{"formula": "RuSi2", "sg": "Cmce", "case": "interstitial Na", "xc": "r²SCAN", "remark": "may include the filling of a band", "binding energy E_b of one inserted Na atom [eV]": -4.34, "voltage for inserting one sodium atom [V]": -4.34}